## NbW3S4Se4 in P3m1, P substituting for Se (site 2 of 4), 8.33% P
PBEsol results
density of states within about 0.4 eV of the Fermi level: 0.223 states/eV per atom

## In3TlS4 in I-42m, #121
PBEsol results
volume: 24.4 Å³/atom

## Mo5Ti3N8 in Pmm2, #25, substitutional H on the N site (site 4 of 4), 12.5% H doping
r2SCAN results
density of states within about 0.4 eV of the Fermi level: 0.374 states/eV per atom

## (111)-oriented K2PtCl6-type rubidium hexachlorotitanate surface, film thickness 11.8 Å
SCAN results
remark: doubtful: it includes the strain energy of another functional's geometry
surface energy: 0.09 J/m2

## ordered Al0.5In0.5N in P3m1, #156
MACE-MPA-0 (machine-learned potential) results
remark: doubtful: the cell and its end members may not have kept one structure
energy of mixing from AlN and InN in the P63mc structure: 104.8 meV/atom

## (001)-oriented Bi2Li9Sb surface in Immm, #71, film thickness 7.0 Å
PBEsol results
surface energy: 0.62 J/m2

## (100)-oriented CdPb2As2 surface in Cmc2_1, #36, film thickness 6.7 Å
PBE results
electron affinity: 3.89 eV

## ordered Cd0.5Zn0.5O, thin film exposing the (11-20) face, thickness t ≈ 8 Å (ordered-cell indices), Hg substitution at the outermost Cd sites
PBE results
theoretical band gap: 1.09 eV

## PbSiAs2 in R3m, #160, two-dimensional structure, 1-layer slab
LDA results
remark: doubtful: it includes the strain energy of another functional's geometry
energy of formation: 0.18 eV/atom

## TaTiCN in R3m, #160, substitutional S on the C site, 1 out of 7
SevenNet-0 (machine-learned potential) results
substitution energy: 0.34 eV

## nickel bromide, substitutional S on the Br site in a sheet, 1 out of 24
HSE06 results
remark: doubtful: the run may have ended in a false, metastable or unconverged electronic or spin state
electron affinity: 5.74 eV

## BiSbTe3 in R3m, #160, two-dimensional structure, 1-layer slab
vdW-DF-cx results
electron affinity: 4.35 eV